DFT results

MgS [P63mc], +3% biaxial strain in the (0001) plane by PBEsol → (0001) out-of-plane strain -2.688 %